Relaxed structures from a DFT study of N on O's site next to Ti on Mg's site in MgO (Fm-3m)

They can include metastable forms and reference structures, such as a clean host or a free molecule. Learned potentials proposed many of the starting structures, and made any amorphous part.

A periodic cell (Mg79NO79Ti, charge +1), relaxed in HSE06:
160
Lattice="4.2019 8.4039 -8.4039 8.4039 8.4039 4.2019 8.4039 -8.4039 4.2019" pbc="T T T"
Mg 4.201 6.273 -6.273
O 6.297 6.294 -6.295
Mg 8.408 6.298 -6.299
Mg 6.34 8.404 -6.262
Mg 8.408 10.51 -6.299
O 12.595 2.02 -4.203
O 8.403 2.098 -4.202
Mg 10.479 2.1 -4.203
Mg 4.201 4.199 -4.198
O 6.3 4.2 -4.2
Mg 8.402 4.202 -4.202
O 10.515 4.191 -4.203
O 4.201 6.314 -4.208
Mg 6.307 6.296 -4.196
O 8.404 6.302 -4.202
Mg 10.504 6.306 -4.203
O 6.292 8.404 -4.207
Mg 8.412 8.404 -4.197
O 10.505 8.404 -4.203
O 8.404 10.507 -4.202
Mg 10.504 10.503 -4.203
O 10.515 12.617 -4.203
Mg 12.602 12.576 -4.203
O 12.595 14.789 -4.203
O 12.595 0 -2.183
Mg 6.301 0 -2.101
O 8.403 0 -2.105
Mg 10.479 0 -2.103
O 2.095 2.111 -2.111
Mg 4.206 2.106 -2.105
O 6.302 2.102 -2.101
Mg 8.398 2.103 -2.1
O 10.511 2.097 -2.106
Mg 12.605 2.132 -2.072
O 14.701 2.111 -2.093
O 4.201 4.206 -2.101
Mg 6.303 4.202 -2.101
O 8.404 4.202 -2.102
Mg 10.5 4.203 -2.103
O 12.604 4.196 -2.112
Mg 14.71 4.21 -2.095
O 6.303 6.306 -2.101
Mg 8.404 6.301 -2.105
O 10.504 6.302 -2.102
Mg 12.605 6.307 -2.102
O 14.705 6.303 -2.102
O 8.402 8.404 -2.106
Mg 10.507 8.404 -2.106
O 12.603 8.404 -2.1
Mg 14.704 8.404 -2.103
O 16.807 8.404 -2.098
Mg 8.404 10.508 -2.105
O 10.504 10.507 -2.102
Mg 12.605 10.501 -2.102
O 14.705 10.506 -2.102
Mg 10.5 12.606 -2.103
O 12.604 12.613 -2.112
Mg 14.71 12.599 -2.095
O 10.504 -4.197 -0.005
Mg 6.304 -2.101 0
O 8.405 -2.1 -0.001
Mg 10.5 -2.099 0
Ti 0.177 0 -0.001
N 1.971 0 -0.001
Mg 4.211 0 0
O 6.301 0 0
Mg 8.4 0 0.001
O 10.515 0 -0.011
Mg 12.602 0 0.029
Mg 2.138 2.144 -0.001
O 4.203 2.105 0
Mg 6.304 2.102 0
O 8.405 2.101 -0.001
Mg 10.5 2.1 0
O 12.605 2.09 -0.006
Mg 14.71 2.109 0.006
Mg 4.209 4.21 0
O 6.306 4.205 0.001
Mg 8.403 4.197 -0.006
O 10.504 4.198 -0.005
Mg 12.605 4.206 0.004
O 14.703 4.204 0.002
Mg 16.806 4.203 0
Mg 6.3 6.303 -0.002
O 8.404 6.314 0.005
Mg 10.508 6.296 -0.008
O 12.603 6.302 -0.003
Mg 14.704 6.304 0
O 16.807 6.307 0
Mg 18.883 6.305 -0.001
Mg 8.401 8.404 -0.031
O 10.493 8.404 0.002
Mg 12.612 8.404 -0.008
O 14.704 8.404 -0.001
Mg 16.79 8.404 0
O 18.931 8.404 -0.001
Mg 10.508 10.512 -0.008
O 12.603 10.506 -0.003
Mg 14.704 10.505 0
Mg 6.299 -4.2 2.1
O 8.404 -4.207 2.11
Mg 10.508 -4.193 2.094
O 6.303 -2.103 2.101
Mg 8.403 -2.096 2.099
O 10.505 -2.099 2.1
Mg 12.605 -2.1 2.104
O 4.203 0 2.103
Mg 6.305 0 2.101
O 8.405 0 2.098
Mg 10.502 0 2.104
O 12.607 0 2.106
Mg 14.706 0 2.102
O 6.303 2.104 2.101
Mg 8.403 2.096 2.099
O 10.505 2.1 2.1
Mg 12.605 2.101 2.104
O 14.707 2.099 2.101
Mg 6.299 4.201 2.1
O 8.404 4.208 2.11
Mg 10.508 4.194 2.094
O 12.605 4.199 2.101
Mg 14.707 4.203 2.101
O 16.808 4.202 2.1
O 6.31 6.308 2.104
Mg 8.403 6.273 2.07
O 10.499 6.294 2.091
Mg 12.61 6.299 2.096
O 14.705 6.303 2.101
Mg 16.802 6.302 2.102
O 18.915 6.308 2.096
Mg 10.542 8.404 2.058
O 12.606 8.404 2.098
O 8.393 8.404 2.181
Mg 8.4 -4.171 4.201
O 10.494 -4.204 4.201
O 8.403 -2.098 4.201
Mg 10.504 -2.095 4.202
O 12.606 -2.1 4.204
Mg 8.403 0 4.201
O 10.504 0 4.203
Mg 12.602 0 4.203
O 14.717 0 4.212
O 8.403 2.099 4.201
Mg 10.504 2.096 4.202
O 12.606 2.1 4.204
Mg 14.703 2.101 4.2
O 16.807 2.091 4.207
O 10.494 4.205 4.201
Mg 12.613 4.194 4.202
O 14.71 4.199 4.203
Mg 16.807 4.208 4.196
Mg 10.542 6.261 4.201
O 12.607 6.3 4.202
O 12.606 -4.198 6.303
Mg 12.601 -2.101 6.301
Mg 14.681 0 6.304
Mg 12.601 2.102 6.301
O 14.714 2.097 6.306
Mg 16.807 2.132 6.272
O 12.606 4.199 6.303

A periodic cell (Mg79NO79Ti, net moment 1 μB), relaxed in HSE06:
160
Lattice="4.2019 8.4039 -8.4039 8.4039 8.4039 4.2019 8.4039 -8.4039 4.2019" pbc="T T T"
O 8.404 4.202 -6.302
Mg 4.199 6.304 -6.302
O 6.302 6.293 -6.288
Mg 8.404 6.304 -6.301
Mg 6.302 8.385 -6.291
O 8.426 8.405 -6.28
Mg 8.416 10.502 -6.29
O 8.403 2.101 -4.203
Mg 10.492 2.102 -4.203
O 12.581 2.123 -4.202
Mg 4.203 4.203 -4.205
O 6.303 4.2 -4.2
Mg 8.402 4.204 -4.203
O 10.501 4.204 -4.202
Mg 12.592 4.21 -4.202
O 4.198 6.301 -4.198
Mg 6.302 6.3 -4.199
O 8.404 6.302 -4.198
Mg 10.502 6.304 -4.201
O 6.301 8.406 -4.199
Mg 8.407 8.403 -4.198
O 10.511 8.403 -4.195
Mg 12.607 8.405 -4.2
O 8.405 10.506 -4.197
Mg 10.508 10.506 -4.199
O 10.502 12.604 -4.202
O 12.59 14.697 -4.202
Mg 12.593 16.789 -4.202
O 8.403 0 -2.101
Mg 10.5 -0.001 -2.097
O 12.582 0.001 -2.079
O 2.101 2.123 -2.125
Mg 4.214 2.098 -2.114
O 6.307 2.102 -2.102
Mg 8.403 2.102 -2.101
O 10.499 2.102 -2.1
Mg 12.592 2.098 -2.088
O 14.706 2.123 -2.077
O 4.201 4.201 -2.101
Mg 6.305 4.202 -2.102
O 8.403 4.202 -2.101
Mg 10.502 4.202 -2.1
O 12.605 4.201 -2.101
Mg 14.706 4.21 -2.088
O 6.301 6.303 -2.101
Mg 8.403 6.303 -2.101
O 10.506 6.303 -2.101
Mg 12.605 6.303 -2.099
O 14.707 6.298 -2.106
O 8.403 8.404 -2.101
Mg 10.506 8.403 -2.1
O 12.609 8.403 -2.101
Mg 14.708 8.405 -2.103
Mg 8.403 10.505 -2.101
O 10.506 10.505 -2.102
Mg 12.608 10.507 -2.103
O 14.707 10.506 -2.103
Mg 10.505 12.608 -2.103
O 12.604 12.606 -2.1
Mg 14.706 12.61 -2.103
Mg 6.305 -2.104 0
O 8.403 -2.101 0.001
Mg 10.503 -2.1 -0.002
Mg 4.214 -0.018 0
O 6.305 0.002 0.001
Mg 8.403 0 0.002
O 10.497 0 0.007
Mg 12.6 -0.001 0.003
N 2.1 0.081 0
Ti 2.1 1.973 0
O 4.226 2.123 0
Mg 6.315 2.102 0.001
O 8.404 2.101 0.001
Mg 10.501 2.102 0.004
O 12.603 2.103 0.005
Mg 14.705 2.102 0.012
Mg 4.215 4.21 0
O 6.306 4.204 -0.001
Mg 8.405 4.204 0
O 10.504 4.2 -0.002
Mg 12.603 4.203 0.003
O 14.707 4.204 0.003
Mg 16.808 4.202 0.002
Mg 6.304 6.304 -0.001
O 8.402 6.302 -0.005
Mg 10.505 6.3 -0.003
O 12.608 6.301 -0.004
Mg 14.708 6.304 0.002
O 16.807 6.303 -0.002
Mg 18.905 6.3 -0.001
Mg 8.399 8.403 -0.004
O 10.505 8.406 -0.003
Mg 12.611 8.403 -0.003
O 14.713 8.403 -0.007
Mg 16.808 8.403 -0.002
O 18.905 8.406 -0.001
Mg 10.505 10.506 -0.013
O 12.608 10.507 -0.005
Mg 14.71 10.506 -0.004
Mg 6.3 -4.201 2.099
O 8.404 -4.202 2.101
Mg 10.504 -4.194 2.087
O 6.307 -2.103 2.104
Mg 8.402 -2.101 2.101
O 10.503 -2.105 2.106
Mg 12.606 -2.101 2.099
Mg 6.306 -0.001 2.107
O 8.404 -0.001 2.104
Mg 10.502 0.001 2.102
O 12.602 -0.001 2.101
Mg 14.704 0 2.1
O 6.307 2.103 2.103
Mg 8.405 2.103 2.104
O 10.503 2.102 2.103
Mg 12.602 2.103 2.102
O 14.705 2.101 2.101
O 4.201 4.201 2.101
Mg 6.305 4.203 2.103
O 8.402 4.202 2.1
Mg 10.504 4.206 2.103
O 12.606 4.202 2.1
Mg 14.706 4.204 2.103
O 16.807 4.202 2.101
O 6.298 6.301 2.098
Mg 8.402 6.304 2.099
O 10.505 6.293 2.086
Mg 12.607 6.304 2.1
O 14.711 6.302 2.1
Mg 16.807 6.303 2.101
O 18.904 6.302 2.102
O 8.381 8.405 2.078
Mg 10.505 8.386 2.089
O 12.628 8.405 2.079
Mg 14.71 8.403 2.097
O 10.504 -4.238 4.202
O 8.408 -2.105 4.203
Mg 10.504 -2.097 4.202
O 12.6 -2.105 4.201
O 10.504 0 4.202
Mg 12.604 0.001 4.2
O 14.699 0 4.195
O 8.405 2.102 4.203
Mg 10.504 2.105 4.202
O 12.603 2.102 4.201
Mg 14.702 2.102 4.199
O 16.806 2.102 4.197
Mg 8.405 4.206 4.202
O 10.504 4.207 4.202
Mg 12.603 4.206 4.202
O 14.709 4.2 4.202
Mg 16.806 4.202 4.199
O 18.908 4.204 4.198
Mg 10.504 6.331 4.202
O 12.621 6.293 4.202
Mg 12.607 -2.101 6.303
O 12.605 -0.001 6.299
Mg 14.703 -0.001 6.297
Mg 12.604 2.103 6.3
O 14.702 2.103 6.3
Mg 16.795 2.098 6.29

A periodic cell (Mg79NO79Ti, charge -1, net moment 2 μB), relaxed in HSE06:
160
Lattice="4.2019 8.4039 -8.4039 8.4039 8.4039 4.2019 8.4039 -8.4039 4.2019" pbc="T T T"
O 8.406 4.197 -6.3
Mg 4.207 6.308 -6.306
O 6.302 6.268 -6.266
Mg 8.397 6.308 -6.305
Mg 6.302 8.408 -6.34
O 8.437 8.403 -6.269
Mg 8.392 10.498 -6.299
O 8.405 2.101 -4.204
Mg 10.499 2.101 -4.203
O 12.54 2.137 -4.203
Mg 4.2 4.201 -4.204
O 6.304 4.195 -4.195
Mg 8.402 4.205 -4.203
O 10.496 4.211 -4.202
Mg 12.595 4.215 -4.202
O 4.196 6.3 -4.196
Mg 6.301 6.303 -4.203
O 8.406 6.3 -4.194
Mg 10.5 6.306 -4.202
O 12.602 6.31 -4.201
O 6.3 8.395 -4.187
Mg 8.399 8.404 -4.202
O 10.511 8.404 -4.192
Mg 12.603 8.406 -4.2
O 8.412 10.507 -4.185
Mg 10.502 10.505 -4.2
O 12.607 10.505 -4.2
O 10.498 12.601 -4.201
O 12.572 14.675 -4.203
O 2.101 2.121 -2.216
Mg 6.3 0.002 -2.1
O 8.403 0.001 -2.101
Mg 10.506 0.002 -2.102
O 12.57 -0.001 -2.069
Mg 4.191 2.094 -2.104
O 6.312 2.104 -2.106
Mg 8.403 2.102 -2.101
O 10.495 2.104 -2.096
Mg 12.615 2.094 -2.098
O 4.202 4.206 -2.103
Mg 6.302 4.199 -2.101
O 8.403 4.202 -2.101
Mg 10.505 4.199 -2.101
O 12.604 4.206 -2.099
Mg 14.706 4.193 -2.097
O 16.808 4.207 -2.098
O 6.301 6.3 -2.1
Mg 8.403 6.302 -2.101
O 10.506 6.3 -2.102
Mg 12.608 6.303 -2.098
O 14.709 6.309 -2.097
Mg 16.807 6.303 -2.1
Mg 6.301 8.4 -2.102
O 8.403 8.402 -2.101
Mg 10.505 8.4 -2.1
O 12.61 8.404 -2.103
Mg 14.709 8.405 -2.099
Mg 8.403 10.505 -2.101
O 10.507 10.505 -2.103
Mg 12.609 10.507 -2.102
O 14.711 10.505 -2.104
Mg 10.505 12.611 -2.104
O 12.603 12.602 -2.1
Mg 14.706 12.61 -2.101
O 14.705 2.121 -1.986
Mg 6.301 -2.101 0.001
O 8.402 -2.1 0
Mg 10.504 -2.099 -0.003
N 2.1 -0.016 0
Mg 4.169 -0.014 0.001
O 6.306 -0.001 0.002
Mg 8.4 0 0.001
O 10.494 0.001 0.007
Mg 12.606 0 -0.002
Ti 2.1 2.067 0
O 4.266 2.137 0.001
Mg 6.307 2.101 0.001
O 8.402 2.101 0.002
Mg 10.503 2.101 0
O 12.592 2.103 0.016
Mg 14.704 2.097 0.019
Mg 4.211 4.215 0
O 6.311 4.211 0
Mg 8.405 4.205 0.001
O 10.503 4.195 -0.007
Mg 12.606 4.201 0.002
O 14.707 4.215 0.015
Mg 16.805 4.2 0.002
Mg 6.306 6.306 0
O 8.4 6.3 -0.007
Mg 10.505 6.303 0.001
O 12.61 6.3 -0.006
Mg 14.706 6.305 0.003
O 16.809 6.304 0
Mg 18.909 6.303 -0.001
Mg 8.407 8.404 0
O 10.506 8.395 -0.015
Mg 12.605 8.404 0.002
O 14.717 8.405 -0.007
Mg 16.81 8.404 -0.001
O 18.904 8.403 -0.002
Mg 10.506 10.501 -0.019
O 12.618 10.507 -0.016
Mg 14.707 10.505 0
Mg 6.302 -4.203 2.099
O 8.402 -4.197 2.098
Mg 10.504 -4.211 2.097
O 6.308 -2.103 2.105
Mg 8.403 -2.101 2.1
O 10.502 -2.094 2.097
Mg 12.602 -2.101 2.098
Mg 6.299 0.001 2.103
O 8.402 0.001 2.104
Mg 10.502 0.001 2.099
O 12.6 0 2.103
O 6.309 2.104 2.109
Mg 8.401 2.103 2.103
O 10.5 2.101 2.104
Mg 12.601 2.103 2.102
O 14.703 2.101 2.103
Mg 6.302 4.201 2.102
O 8.4 4.197 2.098
Mg 10.504 4.206 2.101
O 12.608 4.198 2.1
Mg 14.705 4.207 2.104
O 16.807 4.204 2.101
O 6.296 6.3 2.097
Mg 8.41 6.308 2.103
O 10.504 6.268 2.065
Mg 12.599 6.308 2.104
O 14.713 6.303 2.1
Mg 16.807 6.304 2.101
O 18.901 6.303 2.102
O 8.37 8.403 2.067
Mg 10.505 8.408 2.138
O 12.64 8.403 2.069
O 10.504 -4.139 4.202
Mg 10.504 -2.091 4.202
O 12.609 -2.094 4.201
O 10.504 0.003 4.202
Mg 12.607 0.002 4.2
O 14.699 0 4.192
Mg 10.504 2.106 4.202
O 12.603 2.101 4.2
Mg 14.708 2.101 4.2
O 16.798 2.103 4.185
Mg 8.404 4.206 4.202
O 10.504 4.2 4.202
Mg 12.605 4.206 4.202
O 14.712 4.197 4.201
Mg 16.81 4.2 4.2
O 18.907 4.215 4.187
Mg 10.504 6.34 4.202
O 12.638 6.271 4.203
Mg 8.436 8.39 4.201
O 12.606 0.001 6.299
Mg 14.71 0.001 6.301
Mg 12.607 2.103 6.301
O 14.699 2.104 6.295
Mg 16.818 2.094 6.299

A periodic cell (Mg79NO79Ti, charge +1), relaxed in DD-r2SCAN (33.3% exact exchange):
160
Lattice="4.1658 8.3316 -8.3316 8.3316 8.3316 4.1658 8.3316 -8.3316 4.1658" pbc="T T T"
O 8.332 4.163 -6.247
Mg 4.165 6.218 -6.216
O 6.243 6.239 -6.238
Mg 8.336 6.244 -6.243
Mg 6.286 8.332 -6.205
O 8.334 8.332 -6.245
Mg 8.336 10.419 -6.243
O 12.486 2.008 -4.165
O 8.331 2.079 -4.165
Mg 10.388 2.085 -4.165
Mg 4.166 4.162 -4.16
O 6.246 4.164 -4.162
Mg 8.329 4.166 -4.164
O 10.423 4.156 -4.165
Mg 12.494 4.195 -4.165
Mg 6.252 6.242 -4.158
O 8.332 6.248 -4.164
O 4.165 6.259 -4.17
Mg 10.414 6.251 -4.165
O 12.496 6.251 -4.165
O 6.238 8.332 -4.168
Mg 8.34 8.332 -4.159
O 10.415 8.332 -4.165
Mg 12.497 8.332 -4.165
O 8.332 10.416 -4.164
Mg 10.414 10.412 -4.165
O 12.496 10.412 -4.165
O 10.423 12.508 -4.165
Mg 12.494 12.469 -4.165
O 12.486 14.656 -4.165
O 12.486 0 -2.157
Mg 6.248 0 -2.081
O 8.331 0 -2.085
Mg 10.388 0 -2.08
O 2.077 2.094 -2.092
Mg 4.17 2.088 -2.086
O 6.248 2.083 -2.081
Mg 8.326 2.085 -2.08
O 10.421 2.078 -2.086
Mg 12.496 2.114 -2.051
O 14.574 2.093 -2.072
O 4.165 4.17 -2.081
Mg 6.249 4.165 -2.081
O 8.332 4.166 -2.082
Mg 10.41 4.167 -2.083
O 12.496 4.16 -2.092
Mg 14.583 4.174 -2.075
O 16.664 4.169 -2.081
Mg 8.332 6.247 -2.085
O 10.413 6.247 -2.083
O 14.579 6.249 -2.082
Mg 16.658 6.248 -2.083
O 6.248 6.251 -2.081
Mg 12.497 6.253 -2.082
O 8.33 8.332 -2.085
Mg 10.416 8.332 -2.086
O 12.495 8.332 -2.081
Mg 14.577 8.332 -2.083
O 16.663 8.332 -2.078
Mg 8.332 10.417 -2.085
O 10.413 10.416 -2.083
Mg 12.497 10.411 -2.082
O 14.579 10.415 -2.082
Mg 16.658 10.415 -2.083
Mg 10.41 12.497 -2.083
O 12.496 12.503 -2.092
Mg 14.583 12.49 -2.075
O 10.414 -4.161 -0.003
Mg 6.25 -2.083 0.002
O 8.332 -2.082 0.001
Mg 10.409 -2.082 0.002
Ti 0.171 0 0.001
N 1.953 0 0.001
Mg 4.176 0 0.001
O 6.248 0 0.001
Mg 8.328 0 0.003
O 10.424 0 -0.009
Mg 12.493 0 0.029
Mg 2.121 2.127 0.001
O 4.168 2.087 0.001
Mg 6.25 2.083 0.002
O 8.332 2.083 0.001
Mg 10.409 2.082 0.002
O 12.496 2.073 -0.004
Mg 14.584 2.09 0.008
Mg 4.173 4.174 0.001
O 6.252 4.169 0.003
Mg 8.331 4.16 -0.004
O 10.414 4.161 -0.003
Mg 12.497 4.17 0.005
O 14.577 4.168 0.003
Mg 16.661 4.166 0.002
Mg 6.245 6.249 -0.001
Mg 10.418 6.242 -0.007
O 12.495 6.248 -0.001
Mg 14.578 6.25 0.002
Mg 18.72 6.247 0.001
O 8.331 6.258 0.005
O 16.663 6.253 0.001
Mg 8.329 8.332 -0.027
O 10.403 8.332 0.003
Mg 12.504 8.332 -0.007
O 14.578 8.332 0.001
Mg 16.646 8.332 0.001
O 18.772 8.332 0.001
Mg 10.418 10.422 -0.007
O 12.495 10.415 -0.001
Mg 14.578 10.414 0.002
Mg 10.452 8.332 2.04
Mg 6.245 -4.163 2.083
O 8.331 -4.17 2.093
Mg 10.418 -4.157 2.077
O 6.249 -2.085 2.085
Mg 8.33 -2.078 2.083
O 10.414 -2.081 2.083
Mg 12.497 -2.083 2.088
Mg 6.251 0 2.085
O 8.333 0 2.082
Mg 10.412 0 2.087
O 12.498 0 2.089
Mg 14.58 0 2.085
O 6.249 2.085 2.085
Mg 8.33 2.078 2.083
O 10.414 2.082 2.083
Mg 12.497 2.083 2.088
O 14.58 2.081 2.085
Mg 6.245 4.164 2.083
O 8.331 4.171 2.093
Mg 10.418 4.158 2.077
O 12.497 4.162 2.085
Mg 14.58 4.167 2.085
O 16.664 4.166 2.083
Mg 8.331 6.217 2.052
O 10.409 6.238 2.074
Mg 12.502 6.244 2.08
O 14.579 6.249 2.084
Mg 16.657 6.247 2.086
O 6.256 6.253 2.088
O 18.752 6.254 2.079
O 12.498 8.332 2.081
O 8.32 8.332 2.159
O 10.404 -4.167 4.167
Mg 10.414 -2.078 4.167
O 12.497 -2.082 4.169
O 10.414 0 4.168
Mg 12.494 0 4.167
O 14.59 0 4.177
Mg 10.414 2.078 4.167
O 12.497 2.082 4.169
Mg 14.577 2.083 4.165
O 16.663 2.074 4.171
O 10.404 4.168 4.167
Mg 12.505 4.158 4.167
O 14.584 4.163 4.168
Mg 16.662 4.172 4.161
Mg 10.452 6.205 4.167
O 12.5 6.245 4.167
Mg 14.554 0 6.248
Mg 16.663 2.115 6.218
O 14.587 2.079 6.253

A periodic cell (Mg79NO79Ti, net moment 1 μB), relaxed in DD-r2SCAN (33.3% exact exchange):
160
Lattice="4.1658 8.3316 -8.3316 8.3316 8.3316 4.1658 8.3316 -8.3316 4.1658" pbc="T T T"
O 8.332 4.165 -6.247
Mg 4.163 6.25 -6.247
O 6.248 6.237 -6.232
Mg 8.332 6.25 -6.246
Mg 6.248 8.312 -6.235
O 8.354 8.333 -6.225
Mg 8.346 10.411 -6.233
O 8.331 2.083 -4.167
Mg 10.401 2.084 -4.166
O 12.47 2.106 -4.166
Mg 4.167 4.167 -4.168
O 6.248 4.163 -4.163
Mg 8.329 4.167 -4.166
O 10.41 4.168 -4.165
Mg 12.481 4.175 -4.165
O 4.162 6.247 -4.161
Mg 6.248 6.245 -4.162
O 8.332 6.248 -4.161
Mg 10.412 6.25 -4.164
O 6.247 8.333 -4.161
Mg 8.335 8.33 -4.161
O 10.421 8.331 -4.158
Mg 12.498 8.333 -4.163
O 8.333 10.416 -4.16
Mg 10.418 10.415 -4.162
O 12.499 10.415 -4.164
O 10.411 12.495 -4.165
O 12.48 14.568 -4.166
Mg 12.484 16.643 -4.166
O 8.331 0 -2.082
Mg 10.41 -0.001 -2.079
O 12.473 0.001 -2.06
O 2.083 2.106 -2.109
Mg 4.18 2.08 -2.097
O 6.254 2.084 -2.084
Mg 8.331 2.083 -2.082
O 10.409 2.084 -2.081
Mg 12.482 2.08 -2.068
O 14.579 2.106 -2.056
O 4.165 4.165 -2.082
Mg 6.251 4.166 -2.083
O 8.331 4.166 -2.082
Mg 10.411 4.166 -2.081
O 12.497 4.165 -2.083
Mg 14.58 4.175 -2.066
O 6.247 6.248 -2.082
Mg 8.331 6.248 -2.082
O 10.415 6.248 -2.083
Mg 12.496 6.249 -2.081
O 14.581 6.244 -2.087
O 8.331 8.332 -2.082
Mg 10.416 8.331 -2.082
O 12.5 8.331 -2.083
Mg 14.582 8.333 -2.084
Mg 8.331 10.415 -2.082
O 10.415 10.415 -2.083
Mg 12.5 10.416 -2.084
O 14.581 10.415 -2.084
Mg 10.415 12.499 -2.084
O 12.496 12.497 -2.082
Mg 14.58 12.501 -2.084
Mg 6.251 -2.086 0.001
O 8.331 -2.084 0.002
Mg 10.413 -2.081 -0.002
Mg 4.178 -0.02 0.001
O 6.252 0.001 0.002
Mg 8.33 -0.001 0.002
O 10.407 -0.001 0.008
Mg 12.491 -0.001 0.004
N 2.082 0.075 0.001
Ti 2.082 1.964 0.001
O 4.192 2.106 0.001
Mg 6.261 2.084 0.002
O 8.332 2.083 0.002
Mg 10.41 2.083 0.005
O 12.494 2.085 0.006
Mg 14.579 2.084 0.013
Mg 4.181 4.175 0.001
O 6.252 4.168 0
Mg 8.333 4.167 0.001
O 10.414 4.163 -0.002
Mg 12.495 4.167 0.004
O 14.58 4.168 0.005
Mg 16.664 4.166 0.003
O 8.33 6.248 -0.004
Mg 10.414 6.245 -0.003
O 12.5 6.247 -0.004
O 16.662 6.248 -0.001
Mg 18.742 6.245 0
Mg 6.25 6.25 -0.001
Mg 14.581 6.25 0.003
Mg 8.327 8.33 -0.004
O 10.415 8.333 -0.003
Mg 12.502 8.33 -0.003
O 14.587 8.331 -0.006
Mg 16.663 8.331 -0.001
O 18.742 8.333 -0.001
Mg 10.415 10.415 -0.012
O 12.5 10.416 -0.005
Mg 14.583 10.415 -0.003
Mg 6.245 -4.165 2.081
O 8.331 -4.166 2.083
Mg 10.414 -4.156 2.067
O 6.253 -2.085 2.087
Mg 8.329 -2.083 2.083
O 10.413 -2.087 2.088
Mg 12.497 -2.083 2.082
Mg 6.252 -0.001 2.089
O 8.332 -0.001 2.087
Mg 10.412 0.001 2.085
O 12.493 -0.001 2.084
Mg 14.578 -0.001 2.083
O 6.253 2.085 2.086
Mg 8.333 2.085 2.086
O 10.413 2.084 2.085
Mg 12.494 2.085 2.085
O 14.578 2.083 2.084
O 4.165 4.165 2.083
Mg 6.251 4.167 2.085
O 8.33 4.165 2.082
Mg 10.414 4.169 2.085
O 12.498 4.165 2.083
Mg 14.579 4.167 2.085
O 16.663 4.166 2.083
O 6.244 6.247 2.08
Mg 8.33 6.25 2.082
O 10.414 6.237 2.067
Mg 12.499 6.25 2.083
O 14.584 6.248 2.083
Mg 16.663 6.248 2.083
O 18.741 6.248 2.084
O 8.308 8.333 2.06
Mg 10.414 8.312 2.07
O 12.52 8.333 2.061
Mg 14.584 8.33 2.08
O 10.414 -4.199 4.166
O 8.336 -2.087 4.167
Mg 10.414 -2.079 4.166
O 12.492 -2.087 4.165
O 10.414 -0.001 4.166
Mg 12.495 0.001 4.164
O 14.573 -0.001 4.16
Mg 10.414 2.087 4.166
O 12.495 2.084 4.165
Mg 14.576 2.083 4.163
O 16.661 2.084 4.161
Mg 8.333 4.169 4.167
O 10.414 4.17 4.166
Mg 12.495 4.169 4.166
O 14.582 4.163 4.166
Mg 16.661 4.166 4.163
O 18.745 4.168 4.162
O 12.513 6.237 4.167
Mg 10.414 6.275 4.166
Mg 12.499 -2.083 6.25
O 12.496 -0.001 6.246
Mg 14.576 -0.001 6.244
Mg 12.495 2.085 6.246
O 14.575 2.085 6.246
Mg 16.648 2.08 6.234
